First-principles data

r2SCAN run on CuZn₆Ga₂ (Immm) finished: Ga 4p orbital occupancy per atom = 3.5, band center ε_4p − E_F of occupied Ga states = -3.07 eV
r2SCAN run on SrPa₄O₁₀ (I4/mmm) finished: magnetic moment per atom = 0.13 μ_B/atom
r2SCAN run on Ca₈AgAu₂ (Cm) finished: DOS at the Fermi level (SOC included) = 0.76 per eV per atom
r2SCAN run on V₂Ni₃Pt₄ (C2/m) finished: unscreened intraband plasma energy = 3.42 eV, smallest eigenvalue of the unscreened plasma frequency tensor = 2.87 eV, lowest-energy plasmon = 23.55 eV, −ε_1/ε_2 at 633 nm = 0.09, fraction of incident sunlight absorbed by an opaque specimen = 31 %, light transmittance τ_v of a 10 nm layer = 7 %
r2SCAN run on Ca₂Pt₄SnSi₃ (P4̄m2) finished: DOS at the Fermi level (SOC included) = 0.38 per eV per atom
r2SCAN run on Sc₆RhAg₅ (Cmmm) finished: NN Sc–Rh separation = 2.82 Å, NN Sc–Ag separation = 2.87 Å
r2SCAN run on Sm₃Ga (Pm3̄m) finished: elastic stiffness C11 = 80.9 GPa, elastic stiffness C12 = 33.5 GPa, elastic stiffness C44 = 30.9 GPa
HSE06 run on Co2MnSe4 (C2/m) finished: theoretical bandgap energy = 0.00 eV
r2SCAN+U run on CaMnF₄ (I4/mcm) finished: hole eff. mass (ab plane) = 33 m₀, hole eff. mass (c direction) = 6.7 m₀
r2SCAN run on Zr2IrAl3 (R-3m) finished: average volume per atom = 17.0 Å³/atom
r2SCAN+rVV10 run on Cs6OS2 (P21/c) finished: average volume per atom = 36.3 Å³/atom
r2SCAN shifted to the HSE06 gap run on SrPuO₅ (C2/c) finished: static refractive index n(0) = 2.12, high-frequency relative permittivity = 4.51, refractive index at a wavelength of 589 nm = 2.31, long-wavelength birefringence = 0.068, optical anisotropy Δn (589 nm) = 0.274, energy at which direct absorption first reaches 1 per micrometre = 2.48 eV
r2SCAN run on NbRh₄Pt₄ (I4/mmm) finished: average volume per atom = 14.7 Å³/atom
r2SCAN+rVV10 run on Ba₄SbAsI₂ (P2/m) finished: Ba 5p orbital occupancy per atom = 6.0, occupied Ba 5p band centre relative to the VBM = -13.21 eV, Sb 5s orbital occupancy per atom = 1.8, occupied Sb 5s band centre relative to the VBM = -7.30 eV, Sb 5p orbital occupancy per atom = 5.0, occupied Sb 5p band centre relative to the VBM = -0.47 eV
r2SCAN run on HfTiIr2 (Cmcm), 193Ir Mössbauer spectrum finished: Ir isomer shift relative to Ir metal = 1.29 mm/s
r2SCAN+U+rVV10 run on potassium tetrachloroferrate(III) (Pnna) finished: elastic stiffness C11 = 30.4 GPa, elastic stiffness C12 = 12.5 GPa, elastic stiffness C13 = 8.8 GPa, elastic stiffness C22 = 20.2 GPa, elastic stiffness C23 = 6.3 GPa, elastic stiffness C33 = 26.9 GPa